As1 S1 Sc1 in P4/nmm, #129, (110) slab | r2SCAN | surface energy γ: 0.63 J m⁻²
N6 Si2 Sr5 in C2/c, #15, (110) slab | r2SCAN | surface energy γ: 0.95 J m⁻²
O1 Rh1 Zr3 in Cmcm, #63, (010) slab | r²SCAN+rVV10 | surface energy γ: 1.82 J m⁻²
Al1 C3 Nb4 in P6_3/mmc, #194, (10-12) slab | r2SCAN | surface energy γ: 2.34 J m⁻²
AcVO4 in P21/c, (100) surface | r²SCAN+rVV10 | surface energy γ: 0.75 J m⁻²
Cl1 H1 O1 Zn1 in P6_3mc, #186, (21-30) slab | r²SCAN+rVV10 | surface energy γ: 0.41 J m⁻²
Ba1 Cu2 K1 Te4 in I4mm, #107, (102) slab | r²SCAN+rVV10 | surface energy γ: 0.46 J m⁻²
Mo3 Nb4 Ti1 in P4/mmm, #123, (214) slab | r2SCAN | surface energy γ: 2.72 J m⁻²
Bi1 Sc2 Se1 in P6_3/mmc, #194, (11-28) slab | r²SCAN+rVV10 | surface energy γ: 0.99 J m⁻²
Ca2LaTaO6 in Pc, (010) surface | r2SCAN | surface energy γ: 1.10 J m⁻²
Cr1 V5 in Cmmm, #65, (100) slab | r²SCAN+rVV10 | surface energy γ: 2.89 J m⁻²
Ca2 Cr1 Nb1 O6 in P2_1/c, #14, (11-3) slab | r²SCAN+U | surface energy γ: 1.50 J m⁻²